When an In atom (bonded to 5 O; to 6 O without the defect; 3.64 Å from the defect) at interstitial H (charge -1; as a hydroxyl; nearest metals In at 2.6 Å, In at 2.7 Å, In at 2.7 Å, In at 3.0 Å and In at 3.1 Å) in amorphous oxide of In and Zn in the atomic ratio 5:1 is calculated with LAK on r2SCAN geometries (remark: such values missed their lab check, which had only other elements; a learned potential made the glass; it may ionize in a larger cell; metals trap two of the electrons, and in HSE06 such forms are almost never as stable as charge +1; includes a lasting rearrangement of the glass), the ¹¹⁵In nuclear quadrupole coupling constant (C_Q) is 190 MHz.
We ran r2SCAN with semicore states on an In atom (bonded to 5 O at 2.05 to 2.19 Å) (the higher in coupling of 2 such) in amorphous InGaZnO_x (In/Ga/Zn molar ratio 4/1/1) (defect-free, melt-quenched sample 5) (remark: such values missed their lab check, which had only other elements; a learned potential made the glass) and found that its ¹¹⁵In nuclear quadrupole coupling constant (C_Q) is 271 MHz.
We ran LAK on r2SCAN geometries on an In atom (bonded to 5 O at 2.07 to 2.34 Å) in amorphous oxide of In and Zn in the atomic ratio 2:1 (defect-free, melt-quenched sample 8) (remark: such values missed their lab check, which had only other elements; a learned potential made the glass) and found that its ¹¹⁵In nuclear quadrupole coupling constant (C_Q) is -237 MHz.
When an In atom (bonded to 6 O; 3.57 Å from the defect) at interstitial H (charge +1; as a hydroxyl; nearest metals In at 2.5 Å, In at 2.6 Å, Ga at 2.6 Å, Zn at 2.7 Å and In at 2.7 Å) in amorphous InGaZnO_x (In/Ga/Zn molar ratio 2/1/3) is calculated with HSE06 on r2SCAN geometries (remark: such values missed their lab check, which had only other elements; a learned potential made the glass), the ¹¹⁵In nuclear quadrupole coupling constant (C_Q) is 239 MHz.
When an In atom (with a share of the trapped electrons; neighbours O at 2.11, 2.25, 2.40 and 2.42 Å; nearest metal Ga at 2.63 Å; 1.39 Å from the defect) at an O vacancy with one H 3.9 Å away (charge -1; as H on metal; the missing O was bonded to 1 In and 2 Ga; the metals nearest to the vacant site are In at 1.4 Å, Ga at 1.7 Å, Zn at 2.2 Å, Ga at 2.8 Å and Zn at 3.6 Å) in amorphous InGaZnO_x (In/Ga/Zn molar ratio 1/2/1) is calculated with HSE06 on r2SCAN geometries (remark: such values missed their lab check, which had only other elements; a learned potential made the glass; metals trap two of the electrons, and in HSE06 such forms are almost never as stable as charge +1), the ¹¹⁵In nuclear quadrupole coupling constant (C_Q) is -515 MHz and the EFG asymmetry parameter η is 0.17.
We ran LAK on r2SCAN geometries on an In atom (bonded to 5 O at 2.08 to 2.28 Å) in amorphous InGaZnO_x (In/Ga/Zn molar ratio 1/3/6) (defect-free, melt-quenched sample 8) (remark: such values missed their lab check, which had only other elements; a learned potential made the glass) and found that its ¹¹⁵In nuclear quadrupole coupling constant (C_Q) is 99 MHz.
When an In atom (bonded to 6 O; to 5 O without the defect; 2.92 Å from the defect) at an O vacancy holding two H (charge +2; as one H on metal and a hydroxyl; the missing O was bonded to 2 In, 1 Ga and 1 Zn; nearest metals Zn at 1.8 Å, Ga at 1.9 Å, In at 2.8 Å, In at 2.8 Å and In at 3.2 Å) in amorphous InGaZnO_x (In/Ga/Zn molar ratio 3/2/1) is calculated with LAK on r2SCAN geometries (remark: such values missed their lab check, which had only other elements; a learned potential made the glass), the ¹¹⁵In nuclear quadrupole coupling constant (C_Q) is 179 MHz.
We ran HSE06 on r2SCAN geometries on an In atom (neighbours O at 2.07, 2.22, 2.27, 2.27 and 2.37 Å; H at 1.73 Å; nearest metal Zn at 2.90 Å; 1.73 Å from the defect) at an O vacancy with one H 3.4 Å away (charge -1; as H on metal; the missing O was bonded to 3 In and 1 Zn; the metals nearest to the vacant site are In at 1.7 Å, Zn at 2.0 Å, Zn at 2.2 Å, Zn at 2.7 Å and Zn at 3.0 Å) in amorphous In-Zn oxide (In:Zn = 1:3) (remark: such values missed their lab check, which had only other elements; a learned potential made the glass; it may ionize in a larger cell; metals trap two of the electrons, and in HSE06 such forms are almost never as stable as charge +1) and found that its ¹¹⁵In nuclear quadrupole coupling constant (C_Q) is -441 MHz and its EFG asymmetry parameter η is 0.07.